Computed values

HfO2 [P42/nmc], Sn on Hf's site | HSE (remark: the host's gap may be too narrow) | trap level E_t − E_v (0/−2): 4.41 eV | trap depth E_c − E_t (0/−2): 1.90 eV
an extra Mo atom in organosilicate glass (SiCOH) with CH2 as a quarter of its bridges, mean over cells' lowest sites | PBEsol on r2SCAN geometries (remark: not checked against measurements; the glass is a bond-switching model) | trap level E_t − E_v (+2/+1): 0.92 eV
C [Fd-3m], O on C's site | G₀W₀@r2SCAN + r2SCAN relaxation energies (remark: the host's gap may be too narrow; not converged with the cell's size; not checked against measurements) | trap level E_t − E_v (+2/+1): 0.82 eV
CuAu-ordered GaAlAs2 [P-4m2, tetragonal], phosphorus interstitial, ordered phase of the alloy | HSE (remark: a lower state may be missing; this method missed its lab check) | trap level E_t − E_v (+1/−1): 0.85 eV | trap depth E_c − E_t (+1/−1): 1.00 eV
m-zirconium oxide, fluorine interstitial, overall spin moment 2 μB when the defect charge is +1, 1 μB when it is 0, metastable arrangement when it is +1 | DD-r2SCAN (remark: the same atoms are lower as another defect; the host itself traps this carrier about as well) | trap level E_t − E_v (+1/0): 0.66 eV | trap depth E_c − E_t (+1/0): 5.35 eV
germanium, pair made of the oxygen interstitial and the vacancy, lowest-energy configuration for each charge state | HSE | trap level E_t − E_v (−1/−2): 0.59 eV | ∂(ε(-1/-2) − E_VBM)/∂P: 20 meV/GPa | pressure derivative of the (-1/-2) level depth below the conduction-band minimum: 31 meV/GPa
one N atom replacing one O atom in a-InGaZnO4, fourfold-coordinated O site, originally 1.97 Å from Zn, 2.01 Å from Ga, 2.11 and 2.54 Å from two In | r²SCAN (remark: a learned potential made the glass; not checked against measurements, and a related check on crystals missed; one site in one model) | trap level E_t − E_v (+1/−1): 0.69 eV
corundum (aluminium oxide), chromium interstitial | r2SCAN with HSE06 band edges (remark: a lower state may be missing; the guest may have taken a host atom's site; less sure for a partly filled d or f shell; an unsure finite-size correction; the carriers may be the host's own; a charge may not be stable; the host's gap may be too narrow) | trap level E_t − E_v (+4/+3): 0.86 eV | trap depth E_c − E_t (+4/+3): 7.25 eV
substitutional OH on the S site in freestanding single-layer 1T-SnS2 | dielectric-dependent range-separated hybrid r2SCAN (remark: a shallow level, mostly set by the cell's size; depends on the cell's size; such values missed their lab check) | trap level E_t − E_v (+1/0): 2.68 eV | trap depth E_c − E_t (+1/0): 0.90 eV | ε(+1/0) vs. vacuum: -5.34 eV
4H-SiC [P63mc], Ni on C's site, on the 2a site with 4 Si neighbours at a mean 1.89 Å | G₀W₀@r2SCAN + r2SCAN relaxation energies (remark: less sure for a partly filled d or f shell; the host's gap may be too narrow; not converged with the cell's size; not checked against measurements) | trap level E_t − E_v (+2/+1): 1.60 eV | trap level E_t − E_v (+1/0): 2.09 eV | trap level E_t − E_v (0/−1): 2.87 eV
magnesia, lithium interstitial | r2SCAN with HSE06 band edges + a hydrogenic model with r2SCAN's band mass (remark: a lower state may be missing; the host's gap may be too narrow) | trap level E_t − E_v (+1/0): 6.49 eV | trap depth E_c − E_t (+1/0): 0.05 eV
InAl7N8 [Cm], interstitial Si, an ordered alloy | G₀W₀@r2SCAN + r2SCAN relaxation energies (remark: a lower state may be missing; not converged with the cell's size; a charge may not be stable; the host's gap may be too narrow; not checked against measurements) | trap level E_t − E_v (−1/−2): 4.53 eV
tetragonal lead titanium oxide [P4mm, tetragonal], substitutional copper impurity at the lead site | G₀W₀@r2SCAN + r2SCAN relaxation energies (remark: less sure for a partly filled d or f shell; the host's gap is unsure; not converged with the cell's size; not checked against measurements) | trap level E_t − E_v (+1/0): 0.74 eV | trap level E_t − E_v (0/−1): 2.71 eV
substitutional Co–Se vacancy complex, with Co at the W site, in freestanding monolayer 2H-WSe2 | dielectric-dependent range-separated hybrid r2SCAN (remark: such values missed their lab check) | trap level E_t − E_v (−1/−2): 2.31 eV | trap depth E_c − E_t (−1/−2): 0.27 eV | ε(-1/-2) vs. vacuum: -3.46 eV
rutile titania, ruthenium interstitial | r2SCAN with HSE06 band edges (remark: a lower state may be missing; less sure for a partly filled d or f shell; a charge may not be stable; the host's gap is unsure) | trap level E_t − E_v (+4/+3): 1.65 eV | trap depth E_c − E_t (+4/+3): 1.73 eV | trap level E_t − E_v (+3/+2): 1.75 eV | trap depth E_c − E_t (+3/+2): 1.63 eV
O_Se in free-standing puckered monolayer SnSe | r2SCAN+rVV10 + SOC (remark: one charge is never the lowest in HSE06 (negative U); such values missed their lab check) | trap level E_t − E_v (0/−1): 1.47 eV | trap depth E_c − E_t (0/−1): -0.17 eV | ε(0/-1) vs. vacuum: -3.17 eV | trap level E_t − E_v (−1/−2): 1.44 eV | trap depth E_c − E_t (−1/−2): -0.14 eV | ε(-1/-2) vs. vacuum: -3.21 eV
rutile SnO2 [P42/mnm], In on Sn's site, in its lowest form at each charge | HSE (remark: not checked against measurements) | trap level E_t − E_v (0/−1): 0.53 eV | ∂(ε(0/-1) − E_VBM)/∂P: -5 meV/GPa | pressure derivative of the (0/-1) level depth below the conduction-band minimum: 60 meV/GPa
alpha-arsenic(III) selenide, fluorine interstitial | HSE (remark: a lower state may be missing; a charge may not be stable; the guest may have taken a host atom's site; this method missed its lab check) | trap level E_t − E_v (+3/+1): 0.06 eV | trap depth E_c − E_t (+3/+1): 2.00 eV
triclinic HZO [P-1, triclinic], substitutional silicon impurity at the hafnium site, ordered phase of the alloy | DD-RSH-CAM (remark: the carriers may be the host's own; a charge may not be stable) | trap level E_t − E_v (+4/+2): 1.24 eV | trap depth E_c − E_t (+4/+2): 5.28 eV | trap level E_t − E_v (+2/0): 1.97 eV | trap depth E_c − E_t (+2/0): 4.54 eV
aluminum nitride, substitutional tantalum impurity at the aluminum site | DD-RSH-CAM (remark: spin-orbit coupling matters here, and is left out; less sure for a partly filled d or f shell) | trap level E_t − E_v (+2/+1): 3.89 eV | trap depth E_c − E_t (+2/+1): 2.51 eV | trap level E_t − E_v (+1/0): 4.59 eV | trap depth E_c − E_t (+1/0): 1.80 eV | trap level E_t − E_v (0/−1): 5.84 eV | trap depth E_c − E_t (0/−1): 0.55 eV
α-Ga2O3 [R-3c], Pt on Ga's site | DD-RSH-CAM (remark: spin-orbit coupling matters here, and is left out; less sure for a partly filled d or f shell; a lower state may be missing; the host's gap may be too wide) | trap level E_t − E_v (+2/+1): 1.22 eV | trap depth E_c − E_t (+2/+1): 4.69 eV | trap level E_t − E_v (+1/0): 4.50 eV | trap depth E_c − E_t (+1/0): 1.40 eV | trap level E_t − E_v (0/−1): 5.33 eV | trap depth E_c − E_t (0/−1): 0.57 eV
O at an interstitial site in amorphous Ga-Zn oxide (Ga:Zn = 1:1 at. ratio), local structure when q = 0: peroxide unit, one O bound to Ga/Zn at 1.88/1.99 Å, the other to Zn/Zn at 1.98/1.98 Å | HSE (remark: a learned potential made the glass; not checked against measurements, and a related check on crystals missed; one site in one model) | trap level E_t − E_v (0/−2): 1.57 eV
complex of W_Mo and a nearby H adatom in unsupported monolayer 2H-MoSe2 | HSE (remark: the same atoms are lower as another defect; such values missed their lab check) | trap level E_t − E_v (+1/0): 0.89 eV | trap depth E_c − E_t (+1/0): 1.09 eV | ε(+1/0) vs. vacuum: -4.83 eV | trap level E_t − E_v (0/−1): 1.77 eV | trap depth E_c − E_t (0/−1): 0.21 eV | ε(0/-1) vs. vacuum: -3.96 eV
W_S point defect in suspended monolayer 2H-MoS2 | dielectric-dependent range-separated hybrid r2SCAN (remark: such values missed their lab check) | trap level E_t − E_v (0/−1): 2.23 eV | trap depth E_c − E_t (0/−1): 0.52 eV | ε(0/-1) vs. vacuum: -4.43 eV